{"formula": "Mn_1 on Ag(110)", "xc": "transition-state theory on RPBE with r²SCAN+rVV10's prefactor", "remark": "the same calculation in r2SCAN+rVV10 missed its lab check on barriers; the prefactor is assumed, and may be tenfold off; only a scale, as the barrier is under 3 kT", "exchange rate per path with a surface atom at 250 °C [s⁻¹]": 1.6e+11, "exchange rate per path with a surface atom at 400 °C [s⁻¹]": 2.8e+11}
{"formula": "the reaction Co(CO)3(NO)* → Co(CO)2(NO)* + CO* on Al/Co-terminated CoAl(110) precovered with 2.2 CH3CH(CH2)CH3 per nm²", "case": "0.91 nm² cell", "xc": "r²SCAN+rVV10//rev-vdW-DF2", "remark": "the same calculation in rev-vdW-DF2 missed its lab check on clean surfaces' barriers; any barrier to entering the layer is left out; the saddle is mainly another motion than the bond's breaking; the slab's lower magnetic state isn't used", "E_TS relative to the gas-phase reactant [eV]": -3.34}
{"formula": "o-hafnium dioxide", "sg": "No. 29", "case": "Ta-La pair (Ta_{Hf}–La_{Hf}), charge -3, spin 1/2, about C1 symmetry, nucleus: O with 1 Ta at 2.05 Å, 2 Hf at 2.07 Å and 1 La at 2.57 Å, 2.05 Å from the atom with the most spin", "xc": "DFT-HSE06", "remark": "the electron may be partly the host's own", "isotropic ¹⁷O HFCC [MHz]": 0.94, "A_dip(¹⁷O) (A∥ = A_iso + 2A_dip) [MHz]": -4.58, "N↑ − N↓ in the atom's Voronoi cell [electrons]": 0.048, "p-projected spin magnetization within the atom's PAW sphere [electrons]": 0.009}
{"formula": "amorphous mixed oxide of indium, gallium and zinc in the atomic proportions 2:3:1", "case": "O atom (bonded to 1 In, 2 Ga and 1 Zn; 3.65 Å from the defect) at interstitial H (charge -1; as H on metal; nearest metals In at 1.9 Å, In at 2.0 Å, Ga at 2.7 Å, In at 3.1 Å and Zn at 3.2 Å)", "xc": "HSE06 on r²SCAN geometries", "remark": "such values missed their lab check; a learned potential made the glass; usually not the lowest form at this charge; includes a lasting rearrangement of the glass", "¹⁷O quadrupole coupling constant (C_Q) [MHz]": -3.03}
{"formula": "polar orthorhombic (Pca21) Hf0.5Zr0.5O2 with Sc on 9.38% of the cation sites and P on 9.38% of the cation sites", "case": "no applied stress, one quasirandom Hf13Zr13Sc3P3O64 supercell, single-domain homogeneous reversal, Pbcm-mediated, O crossing from one side of the cation planes to the other", "xc": "r²SCAN+rVV10", "volume per cation at the transition state [Å³]": 33.23, "theoretical VBM–CBM gap (at the transition state) [eV]": 3.95}
{"formula": "(001) facet of monoclinic ZrO2 hydroxylated to 7.5 bridging OH sites per nm²", "case": "band of the O-H stretch of OH bonded to Hf and two Zr (one mode per cell) at the reacting site after the step O-H* + HfCl4 → O-HfCl3* + HCl, simulation cell of 1.1 nm²", "xc": "rev-vdW-DF2", "remark": "the product may have lower forms", "average interatomic distance in the bonds that stretch [angstrom]": 0.976}
{"formula": "gallium mononitride", "case": "Ga-B pair (Ga_{i}–B_{Ga}), charge 0, spin 1/2, about Cs symmetry, nucleus: B with 1 N at 1.32 Å and 2 Ga at 2.00 to 2.02 Å, part of the defect, 1.32 Å from the atom with the most spin", "xc": "PBEsol on HSE06 geometries", "isotropic component of the boron-11 hyperfine interaction [MHz]": -9.14, "A_dip(¹¹B) (A∥ = A_iso + 2A_dip) [MHz]": 15.1, "e²qQ/h for ¹¹B [MHz]": 4.35, "N↑ − N↓ in the atom's Voronoi cell [electrons]": 0.205}
{"formula": "dissociation of adsorbed Ta(CH3OH)(CH3O)2N to adsorbed Ta(CH3O)2N and CH3OH on N-terminated ε-TaN(10-11)", "xc": "r²SCAN+rVV10//rev-vdW-DF2", "remark": "the same calculation in rev-vdW-DF2 missed its lab check; the barrier may be too low, as DFT didn't follow the whole path", "activation barrier relative to the adsorbed reactant [eV]": 0.36}
{"formula": "HfN", "sg": "Fm-3m", "case": "Bi migration by the vacancy mechanism, on N's site, paired with a vacancy of N", "xc": "optB86b-vdW on r²SCAN geometries", "remark": "the same calculation in r2SCAN missed its lab check", "extrinsic diffusion activation energy (fixed vacancy concentration) [eV]": 2.75}
{"formula": "wurtzite AlN", "sg": "P63mc", "case": "Li on Al's site next to Zn on Al's site, charge -1, spin 1, about Cs symmetry, nucleus: N with 3 Al at 1.83 to 1.85 Å and 1 Li at 1.93 Å, 3.41 Å from the atom with the most spin, mean of 2 alike", "xc": "DFT-HSE06", "isotropic hyperfine parameter A_iso of ¹⁴N [MHz]": 2.10, "¹⁴N anisotropic hyperfine constant b (A∥ = a + 2b) [MHz]": 1.10, "e²Qq/h (¹⁴N) [MHz]": -0.53, "quadrupole asymmetry parameter": 0.32, "N↑ − N↓ in the atom's Voronoi cell [electrons]": 0.052, "local s-channel spin population (PAW-sphere projection) [electrons]": 0.002}
{"formula": "Ag_1 on Al(100)", "xc": "r²SCAN+rVV10", "remark": "this method missed its lab check on barriers", "hopping barrier along the easiest diffusion direction [eV]": 0.651, "activation barrier for atomic exchange between the adatom and the surface layer [eV]": 0.497}
{"formula": "α-quartz SiO2", "sg": "P3221", "case": "Sn on Si's site next to interstitial H, in its lowest form at each charge", "xc": "DD-r²SCAN", "remark": "the supercell may bias an open shell's anisotropy; not checked against measurements", "slope of the defect formation energy versus biaxial strain in the (001) plane (tensile positive) for charge state 0 [meV/%]": -147, "strain sensitivity of the defect formation energy under [100] uniaxial tensile stress, signed minimum over orientations (q = 0) [meV/%]": -85, "strain sensitivity of the defect formation energy under [100] uniaxial tensile stress, signed maximum over orientations (q = 0) [meV/%]": -30}
{"formula": "gas-phase dissociative ionization e⁻ + CoCl2(OMe2) → CoCl(OMe2)⁺ + Cl + 2 e⁻", "xc": "CCSD(T)//ωB97X-D3(BJ)", "remark": "not checked against measurements", "minimum energy thermochemically required for the reaction at 0 K [eV]": 10.94}
{"formula": "oxygen vacancy in amorphous In–La–O (In:La = 5:1)", "case": "E_F − E_CBM = 0, Δμ = 0 with respect to ½O2", "xc": "DD-PBE0", "remark": "a learned potential made the glass; not checked against measurements", "formation energy standard deviation among defect sites, charge +2 [eV]": 0.53}
{"formula": "InAlP2 (P-4m2) with Si on 12.5% of the Al sites (1.4×10²¹ cm⁻³)", "case": "ordered alloy, periodic array of neutral dopants, at the undoped r2SCAN lattice, no spin-orbit coupling", "xc": "LAK on r²SCAN geometries", "remark": "not checked against measurements", "doped-to-undoped band velocity ratio at the Fermi surface, corrected for supercell band folding": 0.93, "spectral weight of the unfolded band at the Fermi surface [%]": 87, "projection of the band onto Si atoms at the Fermi surface [%]": 9.2, "Fermi-surface band character from the original atom on the dopant site, before substitution [%]": 2.8}
{"formula": "a-In-Zn-O (cation ratio In:Zn = 5:1)", "case": "In atom (bonded to 5 O; to 6 O without the defect; 2.71 Å from the defect) at interstitial H (charge -1; as H on metal; nearest metals In at 1.7 Å, In at 1.8 Å, In at 2.7 Å, Zn at 3.4 Å and Zn at 3.6 Å)", "xc": "HSE06 on r²SCAN geometries", "remark": "such values missed their lab check, which had only other elements; a learned potential made the glass; usually not the lowest form at this charge", "¹¹⁵In C_Q [MHz]": 141}